formula; case; theory; remark; result
oxygen vacancy near the a-Al2O3/a-InGaZn4O7 interface; z = 0.7 Å into a-Al2O3 (z = 0 at interface 1), bonding neighbors: 2 Al, 1 Zn; HSE06; "one site in one model; one charge is only metastable; includes a wider rearrangement of the stack; not converged with the cell's size; a lower structure may be missing; this method missed its lab check"; "transition level above valence band of amorphous InGaZn4O7 (+2/+1) 3.93 eV; transition level below conduction band of amorphous InGaZn4O7 (+2/+1) -1.46 eV; transition level above valence band of amorphous Al2O3 (+2/+1) 3.83 eV; transition level below conduction band of amorphous Al2O3 (+2/+1) 1.61 eV; transition level above valence band of amorphous InGaZn4O7 (+2/0) 3.21 eV; transition level below conduction band of amorphous InGaZn4O7 (+2/0) -0.73 eV"
O vacancy with 2 neighboring O replaced by 2 N, near the a-HfO2/a-InGaZn4O7 interface; depth in a-InGaZn4O7 = 0.6 Å, relative to interface 1; HISS; "one site in one model; one charge is only metastable; the glass itself may hold the carrier; the defect moves or rebonds away from this site; includes a wider rearrangement of the stack; the same calculation in HSE06 missed its lab check"; transition level above valence band of amorphous InGaZn4O7 (+2/+1) 3.60 eV